{"formula": "Na6CoF8", "sg": "Fm-3m", "xc": "r2SCAN+U", "Co–F nearest-neighbor distance [Å]": 2.05, "Na–F nearest-neighbor distance [Å]": 2.29}